When undoped ZnS (4H, P63mc) is measured, the band gap is 3.85 eV. According to DFT-PBEsol, a neutral H interstitial in 4H-ZnS (P63mc) (32-atom cell) (remark: doubtful: the moment doesn't fit the electron count, so bands are partly filled on this k-mesh) has a calculated widest gap in the density of states around EF of 1.537 eV and a calculated energy separation between the highest filled and lowest empty states of 0.000 eV.
At the PBE+D3(BJ) level, a nanosheet of InGaSe2 (P-3m1) (1 ML) shows a mean distance to the closest neighbouring atom of 2.573 angstrom, a separation of the outermost nuclei along the surface normal of 5.133 angstrom and a unit-cell edge length a of 3.891 angstrom.
At the PET-MAD-S 1.6 (machine-learned potential) level, the Pb5Se3Te2 (110) surface (C2/m) (8.3 Å thick layer) shows a surface energy γ of 0.35 J/m².
According to SevenNet-l3i5 (machine-learned potential), NiIn2 (I4/mcm) has a bulk modulus B0 of 82 GPa.
According to PET-OMat-S+D3(BJ) (machine-learned potential), a nanosheet of MnBi2Te4 (R-3m) (1 ML) has a ΔHf of -0.15 eV atom⁻¹.
According to DFT (LDA), a sheet of MgI2 has an electron affinity χ of 2.80 eV.
According to DFT-PBEsol, a neutral Sc-site vacancy in Sc4InN5 (I4/m) (pure-element reservoirs, 30-atom supercell) has a formation enthalpy of 9.39 eV.
In the lab, SiO2 (I-42d) shows a = 5.07, c = 7.17 Å (β-cristobalite). According to DFT-PBE, β-cristobalite silica (I-42d) has a unit-cell edge length a of 5.043 angstrom and a c lattice constant of 7.383 angstrom.
According to SevenNet-0 (machine-learned potential), a substitutional Ga impurity at the Sn site in SnGeSe4 (P-3m1) (1/4 substitution) (remark: doubtful: it includes the strain energy of another functional's geometry) has a substitutional energy of 0.30 eV.
According to MACE-MPA-0+D3(BJ) (machine-learned potential), a neutral O-site vacancy (next to 1 Mg and 3 Zn) in MgZnO2 (P3m1) (pure-element reservoirs, 36-atom supercell) has a formation enthalpy of 4.80 eV.
At the DFT-PBEsol level, the (111) surface of Ti3Ag (Pm-3m) (11.7 Å film) shows a total density of states (TDOS) at EF of 1.958 states/eV per atom.
According to DFT-PBE, a substitutional Si impurity at the Ge site in MnP-type palladium monogermanide (Pnma) (doped with 6.25% silicon) (remark: doubtful: differences from other cells or methods may come from unequal k-meshes, smearings or other settings) has a density of states within about 0.4 eV of the Fermi energy of 0.299 states/eV per atom.
According to MACE-MPA-0 (machine-learned potential), the (010) surface of TiTaAl4 (Amm2) (5.9 Å film) has a surface energy γ of 1.82 J/m².
At the DFT-PBEsol level, ScInGeSiO7 (P1) shows a hole conductivity effective mass (directional harmonic mean) of 1.998 m₀ and a ΔE_mix vs. Cm Sc2GeSiO7 and Cm In2GeSiO7 of 2.443 meV/atom.
According to DFT-PBEsol, a substitutional B impurity at the Si site (next to 3 Si and 1 Sn) in SnSi3 (R3m) (1/21 substitution) has a unit-cell edge length a of 3.964 angstrom, a c lattice constant of 19.85 angstrom, a doped-site bond distance d_avg, averaged over the 4 nearest neighbours of 2.160 angstrom and a relative change in volume per atom of -3.540 %.
At the DFT-PBE level, the cubic boron arsenide (110) surface (10.2 Å thick layer) shows a mean distance to the closest neighbouring atom of 2.049 angstrom, a distance between the top and bottom atomic planes of the slab of 8.841 angstrom and a minimum nearest-neighbour distance of 2.008 angstrom.
According to vdW-DF2, a nanosheet of ε-indium monoselenide (2 layers thick) has an E_vac − E_VBM of 5.79 eV.
When Co (Fm-3m) is measured, the mean surface energy is 2.282 J/m² (high temperature, near melting point). According to PW91, the β-cobalt (111) surface (16.0 Å thick layer) (remark: doubtful: it includes the strain energy of another functional's geometry) has a surface energy γ of 2.05 J/m².
According to PET-OMat-S+D3(BJ) (machine-learned potential), a neutral Sb-site vacancy (site 3 of 5) in In2Al3Sb5 (Cm) (pure-element reservoirs, 30-atom supercell) has a formation enthalpy of 2.86 eV.
At the r2SCAN+D4 level, a sheet of In3GaSe3S (Cm) (2 layers) (remark: doubtful) shows an electron affinity χ of 4.21 eV.
According to PBE+D3(BJ), a sheet of HfSTe (P3m1) (1 layer) has a cleaving energy of 0.43 J/m².
At the r2SCAN+SOC level, rhodium germanide (Pnma) shows a density of states within about 0.2 eV of the Fermi energy of 0.413 states/eV per atom.
According to DFT-PBE, HfTi3O8 (Pm) has a calculated widest gap in the density of states around EF of 2.849 eV and a calculated energy separation between the highest filled and lowest empty states of 2.849 eV.
At the HSE06@PBE level, a nanosheet of BiSb3Se6 shows an E_vac − E_VBM of 5.72 eV.